Computed values

According to ωB97X-D3(BJ), the gas-phase abstraction Ru(chd)(CO)3 + OH → Ru(cyclo[CH2CHCHCHCHCH])(CO)3 + H2O (chd: 1,3-cyclohexadiene) has a q_Ru (Hirshfeld, product 1) of 0.27 e, a length of the new oxygen–hydrogen bond in the second reaction product of 0.96 Å, a Mayer bond order of the second product's new oxygen–hydrogen bond of 1.00 and a Hirshfeld charge on O in the second product of -0.33 e.
At the ωB97M-V with measured sublimation enthalpies and rev-vdW-DF2's formation energy of the solid level, the net ALD reaction Pt(CH2CHCH2)2(g) + 1/2 Si2H6(g) → PtSi(s) + 1/2 H2(g) + 2 CH3CHCH2(g) (remark: this method missed its lab check) shows a heat of reaction at 298 K (ΔH) of -3.87 eV.
At the rev-vdW-DF2//r²SCAN+rVV10 level, the reaction Ru(tmm)(CO)3 → Ru(tmm)(CO)2* + CO (Ru(tmm)(CO)3 = tricarbonyl(trimethylenemethane)ruthenium) at a full inhibitor layer of HCOOH (bound by HCOOH + OH* → CHO2* + H2O; 4.1 per nm²), less one molecule per cell, on amorphous SiO2 film surface with an areal OH density of 4.1/nm² (1.45 nm² cell) (remark: not checked against measurements; one patch of a glass that a learned potential made; the slab has a lower form) shows a transition-state level, with the zero of energy at the separated reactants of 1.43 eV, an activation energy from the adsorbed state of 1.89 eV, an increase in TS energy caused by the inhibitor, relative to the uninhibited surface, each at its best site of 0.34 eV, an energy of the adsorbed products relative to the separated reactants of 1.28 eV and a reaction energy from the separated reactants to the separated products of 1.44 eV.
At the TASK on r²SCAN geometries level, Al-doped InGaZnO4 (R3m, 4% of Zn sites, 4.9×10²⁰ cm⁻³) (crystal with Ga and Zn in separate layers, periodic array of neutral dopants, at the undoped r2SCAN lattice, no spin-orbit coupling) (remark: not checked against measurements) shows an electron–dopant scattering potential (rms matrix element × cell volume) for states 0.50 Å⁻¹ apart and 0.80 eV from the band edge of 28 eV Å³.
At the harmonic transition-state theory on RPBE//rev-vdW-DF2 level, the AlCl3* + ScBr3* → AlBrCl3* + ScBr2* step on the (111) surface of Al3Sc with mixed Al/Sc termination (remark: only an estimate, as no saddle converged; further bonds break past the saddle) shows a log10 of the forward rate constant in s⁻¹ at 200 °C, per site at unit coverages of 0.3, a log10 of the forward rate constant in s⁻¹ at 300 °C, per site at unit coverages of 2.5 and a log10 of the forward rate constant in s⁻¹ at 400 °C, per site at unit coverages of 4.1.
According to HSE06 on r²SCAN geometries, a Zn atom (bonded to 5 O; to 4 O without the defect; 3.74 Å from the defect) at an O vacancy (charge +2; the missing O was bonded to 1 In and 2 Ga; nearest metals Ga at 1.9 Å, Ga at 2.2 Å, In at 2.3 Å, Zn at 2.8 Å and Zn at 2.9 Å) in InGaZnO4 (amorphous) (remark: such values missed their lab check; a learned potential made the glass) has a ⁶⁷Zn quadrupolar coupling constant C_Q of 8.2 MHz.
At the r²SCAN+rVV10 level, hydroxylated monoclinic ZrO2(-111) with 4.5 bridging OH nm⁻² (1.33 nm² cell) shows a vacuum-aligned highest occupied level of the slab of -6.52 eV and a conduction band minimum of the slab relative to vacuum of -2.09 eV.
At the r²SCAN level, F bound to the Si vacancy in RuSi (Pm-3m, no. 221) (F next to 8 Ru and 6 Si) shows a lowest of the three local vibrational mode energies of F (host atoms fixed) of 25 meV, a F LVM energy (middle of 3 modes, fixed host) of 25 meV and a highest F vibrational frequency ħω in the rigid-lattice approximation of 25 meV.